DFT results

YGa₂ [P6/mmm] / r2SCAN+rVV10 / magnetic moment 0.00 μ_B/atom
Co₂₈Al [I4̄3m], nitrogen interstitial / r²SCAN / binding energy of a single interstitial N atom -0.97 eV / lattice volume expansion due to a single nitrogen interstitial 5.5 Å^3 / change in total magnetization of the cell upon insertion of one N atom -0.16 Bohr magnetons
Y₂Rh₂In [Immm] / r²SCAN / formation energy from the elements -0.84 eV atom⁻¹
ditungsten trinitride (W₂N₃) [P6₃/mmc], (0001)-oriented surface / RPBE / adsorption energy of atomic hydrogen at the GGA-RPBE level -1.56 eV / adsorption energy of atomic chlorine at the GGA-RPBE level 0.52 eV / RPBE adsorption energy of H relative to that of Cl -2.08 eV
LiSrSb [Pnma], start: r²SCAN / GW (G₀W₀@r2SCAN) / theoretical VBM–CBM gap 1.66 eV
ordered BeGe₀.₅Si₀.₅As₂ [I4̄] / derived from HSE06, and from the study of doping limits (r2SCAN, against HSE06's band edges) / Fermi energy range ΔEF between the two doping limits 1.67 eV
Zn₂GaO₂N [Cmc2₁] / HSE06 / theoretical smallest direct band-gap energy Eg,dir 2.39 eV / bandgap calculated with spin–orbit coupling (SOC) 2.39 eV
HfMoZn₄ (311) surface [F4̄3m] / r²SCAN / surface energy 1.97 J m-2
monoclinic SrBiO₃ / DD-RSH-CAM with spin-orbit coupling / theoretical VBM–CBM gap 1.39 eV
Ta53Sn [Pm-3m], no spin / r²SCAN / theoretical VBM–CBM gap 0.00 eV
SrGd₂BeO₅ [Pna2₁] / r2SCAN (on a learned potential's structures, which DFT didn't relax again where its forces were small, with any size correction from that potential's own relaxations) / Em (Cu_i, lowest-barrier path) 0.961 eV
Y₂IrGe [P2₁/m] / r²SCAN / magnetic moment 0.00 μ_B/atom
Gd₃BiO₃ [C2/m], compare: mixture / BEEF-vdW against the same mixture relaxed again / E(compound) − E(competing-phase mixture) in BEEF-vdW -7 meV atom⁻¹
RuSi₂ [Cmce], helium interstitial / r²SCAN / change in total magnetization of the cell upon insertion of one He atom 0.00 Bohr magnetons
Lu₆WBi₂ [P6̄2m] / r²SCAN / shear modulus 40 GPa / E 99 GPa
Heusler ScAg₂In / r²SCAN / calculated density 8.15 g/cc / energy above the lowest-energy combination of other phases -34 meV atom⁻¹ / crystal binding energy relative to isolated atoms 3.38 eV atom⁻¹ / electronic density of states at the Fermi level N(EF) 0.38 per eV per atom
Sc₄SeS₄ [C2/m] / r²SCAN / shear modulus 49 GPa / E 120 GPa
K₄Fe₂O₅ [P2₁/c] / r2SCAN+U / magnetic moment 0.00 μ_B/atom
W₃NiB₃ [Cmcm] / r²SCAN / formation energy from the elements -0.44 eV atom⁻¹
zeta-Ti₄N₃, iron interstitial / OFR2 / binding energy of a single interstitial Fe atom -2.48 eV / lattice volume expansion due to a single iron interstitial 12.3 Å^3 / change in total magnetization of the cell upon insertion of one Fe atom 0.00 Bohr magnetons
B-type yttrium(III) oxide / r²SCAN / shear modulus 69 GPa / E 181 GPa [observed: Y2O3 (Ia-3): shear modulus 67 GPa; Y2O3 (cubic, Ia-3): Young's modulus 173 GPa]
ScIrO₄ [P2₁/c], sulfur interstitial / r²SCAN (remark: with the framework broken) / binding energy of a single interstitial S atom -0.42 eV
LuAM (LuAM), hydrogen interstitial / r²SCAN / binding energy of a single interstitial H atom -2.23 eV / lattice volume expansion due to a single hydrogen interstitial 0.9 Å^3 / change in total magnetization of the cell upon insertion of one H atom 1 Bohr magnetons
Pd₃PtS₄ [P4₂/m] / r²SCAN / bulk modulus B 133 GPa